Computed values

optB86b-vdW predicts that Hf7Mo in I4/mmm, No. 139 has a density of states within about 0.2 eV of the Fermi energy of 1.495 states/eV per atom. r2SCAN meta-GGA predicts that La4Ir3Zn in Pmm2 (+3% uniaxial strain along [100]) has a density of states within about 0.2 eV of the Fermi energy of 0.643 states/eV per atom, a ΔE vs. the undeformed cell of 4.094 meV atom⁻¹ and a stress along the uniaxial loading direction (positive for tension) of 1.780 GPa. rMS-RPBEl predicts that MnRhAu in P4/nmm has a density of states within about 0.2 eV of the Fermi energy of 0.590 states/eV per atom, a DOS spin polarization near EF of 20.30 % and a highest spin magnetic moment among all atomic sites of 3.798 Bohr magnetons. r2SCAN-L gives Ta2PdNi3Al2 in P3m1 (on the lattice of Zr2PdNi3Al2) (remark: doubtful: the average over energy may be far from the value at the Fermi level itself, and can even change the other way) a density of states within about 0.2 eV of the Fermi energy of 0.638 states/eV per atom. DFT (PBEsol) predicts that NbRu2Li in Fm-3m (on the lattice of NbRu2Zn) has a density of states within about 0.2 eV of the Fermi energy of 0.886 states/eV per atom, a mean Fermi velocity ⟨vF⟩ of 3.652 10⁵ m/s, a polycrystalline shear modulus in the Voigt-Reuss-Hill approximation of 61.57 GPa, a Young's modulus (Voigt–Reuss–Hill average) of 164.7 GPa, a C11 of 253.2 GPa and a C12 of 126.8 GPa. DFT (PBEsol) predicts that Sc2Ni4SiGeC2 in Amm2, No. 38 (remark: doubtful: the average over energy may be far from the value at the Fermi level itself, and can even change the other way) has a density of states within about 0.2 eV of the Fermi energy of 0.727 states/eV per atom. WC gives YAgSn in P63mc (+1.2% biaxial strain in the (0001) plane) a density of states within about 0.2 eV of the Fermi energy of 0.174 states/eV per atom. r2SCAN meta-GGA predicts that Ni3N in P6322 (+0.5% uniaxial strain along [1-100]) has a density of states within about 0.2 eV of the Fermi energy of 0.569 states/eV per atom, a ΔE vs. the undeformed cell of 0.143 meV atom⁻¹ and a stress along the uniaxial loading direction (positive for tension) of 0.951 GPa. r2SCAN meta-GGA gives Pd6Si in P4/mmm, No. 123 a density of states within about 0.2 eV of the Fermi energy of 0.487 states/eV per atom. r2SCAN meta-GGA predicts that MgZrZn in P4/nmm has a density of states within about 0.2 eV of the Fermi energy of 0.520 states/eV per atom. r2SCAN-L predicts that Mn2SSe2 in R-3m, No. 166 has a density of states within about 0.2 eV of the Fermi energy of 0.430 states/eV per atom, a DOS spin polarization near EF of 38.62 % and a highest spin magnetic moment among all atomic sites of 3.777 Bohr magnetons. DFT (PBEsol) gives Sc3Au2Al4 in C2/m, No. 12 a density of states within about 0.2 eV of the Fermi energy of 0.690 states/eV per atom. DFT (PBEsol) gives Ir2Ag3Cu2 in C2/m (on the lattice of Co2Ag3Cu2) a density of states within about 0.2 eV of the Fermi energy of 0.883 states/eV per atom. r2SCAN meta-GGA predicts that MgSc2Ni in P4/mmm has a density of states within about 0.2 eV of the Fermi energy of 0.719 states/eV per atom and a mean Fermi velocity ⟨vF⟩ of 4.194 10⁵ m/s. r2SCAN+SOC predicts that Fe2PtPdNi2 in P4/mmm, No. 123 has a density of states within about 0.2 eV of the Fermi energy of 0.973 states/eV per atom, a highest spin magnetic moment among all atomic sites of 3.136 Bohr magnetons and a largest single-atom μ_orb (magnitude) of 0.062 Bohr magnetons. DFT (PBEsol) gives BaSnBi2 in Cmcm a density of states within about 0.2 eV of the Fermi energy of 0.456 states/eV per atom.